Simulation summary

| compound | symmetry | case | theory | remark | result |
|---|---|---|---|---|---|
| bare Ru(0001) | - | gain peak (mostly the symmetric C-H stretch of CH3 bonded to Si) in the infrared difference spectrum (after less before, reacting groups only, field normal to the surface, 20 cm-1 line width) of the step SiHMe3 → SiMe3* + H*, 1.0 nm² cell | r2SCAN+rVV10 | not checked against measurements; the product may have lower forms | increase in IIR per cell, reported as one line of the same peak amplitude 9.0 km/mol |
| alpha-Bi2Se3 | - | La incorporated on the Bi sublattice, chemical potentials referenced to the elemental phases | r2SCAN+rVV10 with HSE06 band edges | not checked against measurements | defect formation energy with EF halfway between the VBM and CBM -4.26 eV; equilibrium charge state for a mid-gap Fermi level 0.00 e |
| scission of surface-bound SiH3SiHSiH2 into surface-bound SiH3SiH and SiH2 on the Co/Si termination of CoSi2(110) | - | - | harmonic transition-state theory on rev-vdW-DF2 | this method missed its lab check on barriers; the saddle has no imaginary mode on a rigid slab; the barrier may be too low, as DFT didn't follow the whole path | log10(kf/s⁻¹) at 200 °C 10.4; log10(kf/s⁻¹) at 300 °C 10.9; log10(kf/s⁻¹) at 400 °C 11.2; log10 of the backward rate constant in site⁻¹ s⁻¹ at 300 °C and unit coverages 5.5 |
| m-HfO2(001)/a-SiO2 heterostructure | - | Hf atom (bonded to 6 O at 2.04 to 2.17 Å; 2.1 Å from the defect's centre; 1.6 Å into the monoclinic HfO2 from the interface) at an O vacancy (charge +2; 3.4 Å into the monoclinic HfO2 from the interface) in a stack | HSE06 ΔSCF | atoms' shifts narrowly missed their lab check; one small model of the interface; atoms move off their sites; the defect has rebonded away from its first site; the frozen core made Hf's shifts 21% too large in test molecules | Hf 4f BE shift vs. the same atom without the defect 1.18 eV |
| wurtzite AlN | - | Ti incorporated on the Al sublattice adjacent to Si incorporated on the Al sublattice, charge 0, spin 1, about C1 symmetry, nucleus: Al with 4 N at 1.84 to 1.90 Å, 3.16 Å from the atom with the most spin | hybrid DFT (HSE06) | the isotropic part lacks core polarization | principal ²⁷Al hyperfine coupling of smallest magnitude 9.55 MHz; aluminum-27 A-tensor principal value ranked second by magnitude 10.1 MHz; aluminum-27 A-tensor principal value with the largest magnitude 12.1 MHz |
| surface reaction SiBr3I_ads → SiBr3_ads + I_ads on C54-type TiSi2(131) terminated by both Si and Ti atoms (axis convention a < b < c) | - | - | harmonic transition-state theory on RPBE//rev-vdW-DF2 | it probably has a faster way to split; no saddle, as the path falls straight to the products | log10 of the backward rate constant in site⁻¹ s⁻¹ at 300 °C and unit coverages 0.1; common logarithm of the reaction probability per molecule striking the surface from the gas at 300 °C 0.0 |
| amorphous InGaZnO4 with 6.9 OH per nm² | - | reaction O-H* + W(NtBu)2(NMe2)2 → O-W(NtBu)2(NMe2)* + HNMe2 (first ligand exchange), 1.16 nm² cell | transition-state theory on r2SCAN+rVV10 | this method missed its lab check on barriers; crowded by its periodic images; one patch of a glass that a learned potential made | log10 of the first-order rate constant in s⁻¹ for barrier crossing from the adsorbed state at 100 °C 9.3; log10 of the first-order rate constant in s⁻¹ for barrier crossing from the adsorbed state at 200 °C 9.8; log10 of the first-order rate constant in s⁻¹ for barrier crossing from the adsorbed state at 300 °C 10.1; log10 of the first-order rate constant in s⁻¹ for barrier crossing from the adsorbed state at 400 °C 10.3 |
| cyclo[C(CH2CH3)(SiCl2)CHCHCHCH] on NiSi(010), terminated by both Ni and Si, axes b < a < c | - | - | r2SCAN+rVV10//rev-vdW-DF2 | the same calculation in rev-vdW-DF2 missed its lab check | ΔEf [CH4(g)/SiH4(g)/HCl(g)/H2(g) reference] 3.17 eV |
| a bilayer of GaSe-type Ga2SeTe (Se-Ga-Ga-Te from the bottom) on ZrSe2 in AbC AbbA stacking | - | sites lettered from the bottom, anions in capitals, strained to a common lattice | rev-vdW-DF2 | not checked against measurements; rough, as the gap is nearly or fully closed | electrostatic potential step Δφ across the slab (vacuum above minus below) 396.1 mV; rigid-layer shear (C) mode frequency 16.5 cm⁻¹; layer-breathing mode (LBM) frequency for rigid layers 28.3 cm⁻¹ |
| gaseous RuCpH(CO) | - | name: carbonyl(cyclopentadienyl)hydridoruthenium | G0W0@ωB97X-D3(BJ)//ωB97X-D3(BJ) | not checked against measurements | negative of the energy of occupied level 7 relative to vacuum, counted from the highest, degenerate levels grouped 13.6 eV; negative of the energy of occupied level 8 relative to vacuum, counted from the highest, degenerate levels grouped 14.4 eV; negative of the energy of occupied level 9 relative to vacuum, counted from the highest, degenerate levels grouped 15.0 eV; negative of the energy of occupied level 10 relative to vacuum, counted from the highest, degenerate levels grouped 15.1 eV; negative of the energy of occupied level 11 relative to vacuum, counted from the highest, degenerate levels grouped 18.0 eV; negative of the energy of occupied level 12 relative to vacuum, counted from the highest, degenerate levels grouped 18.2 eV |
| Mo | Im-3m | cleavage through a sheet of interstitial H in the (100) plane, 5.03 H per nm² or 1 per 2 primitive cells of the plane, neutral cell, cut between atomic planes 1.58 Å apart | DFT (r2SCAN) | r2SCAN probably overstates the clean faces' magnetism | maximum local magnetic moment at a rigid opening of 2.2 Å 0.53 Bohr magnetons; max. atomic magnetic moment (rigid cleavage, fully separated) 0.52 Bohr magnetons |
| adsorbate-free β-phase Ga2O3(010) | - | ordered monolayer of the sulfonic acid C4H10O3S (R-SO3H → RSO3* + H*, R = butyl, H* on a surface anion), coverage 2.91 molecules nm⁻², 2 per surface cell | BEEF-vdW on rev-vdW-DF2 geometries | not checked against measurements; the uncoated surface has a lower, rebuilt form | monolayer formation energy per molecule from the uncoated substrate and the vapor (negative values favorable) -2.77 eV |
| polar orthorhombic (Pca21) Hf0.5Zr0.5O2 with La on 6.25% of the cation sites and Ta on 6.25% of the cation sites | - | (001) film at +2% biaxial strain, one quasi-random Hf14Zr14La2Ta2O64 cell, single domain, axis 1 the long one and 3 along the polarization as counted from fluorite | r2SCAN+rVV10 | - | clamped-ion piezoelectric coefficient e33 0.59 C/m2; e33 − e33^(0), with e33^(0) the clamped-ion term -3.08 C/m2; clamped-ion elastic modulus C33 414 GPa |
| breaking of the germanium-germanium bond in Ge(GeH3)(OH)2-GeH3 (a molecular model of germanium) by the OH⁻ ion in water | - | 1 extra explicit H2O, 1 M etchant, associative mechanism | ωB97M-V/C-PCM//B3LYP-D4 | this method missed its lab check; the change with temperature is unreliable; with so few waters the barrier may be far off; ωB97M-V's barriers for Ge and SiGe are far above those from measured etch rates | log10 of the per-bond transition state theory rate in s⁻¹ at 80 °C in 1 M etchant 6.1 |
| reaction Al(C2H5)(Cp)* → Al(Cp)* + C2H5* on Al-terminated Ni2Al3(10-11) | - | - | harmonic transition-state theory on rev-vdW-DF2 | this method missed its lab check on barriers; the barrier may be far too high, as the path may not begin at the reactant's lowest pose | log10 of the backward rate constant in site⁻¹ s⁻¹ at 300 °C and unit coverages 4.8 |
| wurtzite GaN | P63mc | Al on Ga's site next to a vacancy of Ga, charge -2, C1 symmetry, atom: the defect's Al, with 4 N as neighbours | DFT (r2SCAN) | - | maximum eigenvalue of the atom's 3×3 on-site Hessian block (all other atoms frozen) 27.0 eV/Å²; intermediate principal value of the onsite force-constant tensor Φii (all other atoms clamped) 20.2 eV/Å²; on-site force constant along the softest direction (all other atoms fixed) 18.2 eV/Å² |